DFT results

| Formula | Symmetry | Case | Theory | Remark | Net magnetic moment [μB/atom] | expt. |
|---|---|---|---|---|---|---|
| FeCoNiZnN | Pmmm | - | r2SCAN | - | 0.83 | - |
| cubic intermetallic ScTiMn₄ | F4̄3m, #216 | - | PBEsol | - | 0.26 | - |
| L12 Ni₃In | - | - | PBEsol+SOC | - | 0.17 | - |
| tetragonal MoFe₂Si (molybdenum iron silicide) | I4/mmm, #139 | - | optPBE-vdW | - | 0.44 | - |
| monoclinic AgMnO₂ (silver manganese oxide) | P2/c, #13 | - | PBEsol | - | 0.00 | - |
| VZn3 | Fm-3m | - | r2SCAN | - | 0.60 | - |
| rhombohedral Cr2 O6 Sb1 Sc1 | R3, #146 | - | HISS | not the ground state | 0.60 | - |
| rhombohedral molybdenum(III) chloride | R3̄c, #167 | - | r2SCAN | not the ground state; doubtful: two programs disagree under PBEsol | 0.75 | - |
| tetragonal intermetallic CrCu₂Pd | P4/mmm, #123 | on the lattice of CrPt2Pd | LDA+SOC | - | 1.04 | - |
| CuMn2As2O8 | P-1 | - | r2SCAN | - | 0.85 | - |
| NiAu | P4/nmm | at 6 GPa | WC | - | 0.23 | - |
| cubic intermetallic ScMnNiPt | F4̄3m, #216 | - | r²SCAN+SOC | - | 1.22 | - |
| tetragonal Ca2 Mn1 O6 Se1 | I4/m, #87 | - | HSE06 | not the ground state | 0.30 | - |
| cubic TiMnRhGe (titanium manganese rhodium germanide) | F4̄3m, #216 | on the lattice of TiMnRhSn | PBEsol | - | 0.00 | - |
| orthorhombic Cu2 O3 S3 Si2 | Pmm2, #25 | - | r²SCAN+D3(BJ) | - | 0.08 | - |
| TiRuFeAl | I-4m2 | - | r2SCAN | - | 0.23 | - |
| orthorhombic cobalt monogermanide | Pnma, #62 | on the lattice of CoSi | PBEsol+SOC | - | 0.05 | - |
| cubic chromium monocarbide | Fm3̄m, #225 | -0.8% biaxial strain in the (110) plane | PBEsol | - | 0.33 | - |
| triclinic Sr₂LaRuO₆ (strontium lanthanum ruthenium oxide) | P1̄, #2 | - | HSE06 | not the ground state | 0.30 | - |
| tetragonal GdCuMnGe₂ (gadolinium copper manganese germanide) | I4̄m2, #119 | - | PBEsol+SOC | - | 2.02 | - |
| tetragonal ordered RuNiGe₀.₅Si₀.₅ | P4mm, #99 | - | PBEsol | - | 0.23 | - |
| cubic cobalt digermanide | Fm3̄m, #225 | on the lattice of CoSi2 | PBEsol | - | 0.00 | - |
| trigonal La1 Mn1 O6 Sb1 | P312, #149 | -3% biaxial strain in the (10-10) plane | B3PW91 | - | 0.33 | - |
| monoclinic BaSr₂NiO₄ (barium strontium nickel oxide) | C2/c, #15 | at 5 GPa | optB88-vdW | - | 0.25 | - |
| hexagonal Cd₂MnS₃ (cadmium manganese sulfide) | P6₃mc, #186 | - | HSE06 | not the ground state | 0.83 | - |
| Ba3RhO6 | C2/m | - | r2SCAN | not the ground state | 0.30 | - |
| orthorhombic intermetallic CoPtNi₂ | F222, #22 | - | HSE06 | - | 1.14 | - |
| B20 CrGe | P213 | - | PBEsol+SOC | - | 0.37 | - |
| orthorhombic intermetallic CoCuPt₈ | Cmmm, #65 | - | r2SCAN | - | 0.42 | - |
| trigonal ZrVI₆ (zirconium vanadium iodide) | P3̄1m, #162 | - | mBEEF | not the ground state | 0.38 | - |
| orthorhombic intermetallic V₂Ag₃Au₅ | Amm2, #38 | - | PBEsol | doubtful | 0.01 | - |
| L12 AuNi₃ | - | - | PBEsol | - | 0.36 | Ni0.75Au0.25 (alloy, Fm-3m): saturation moment per atom 0.32 μB (quenched solid solution, from saturation magnetisation extrapolated to 0 K) |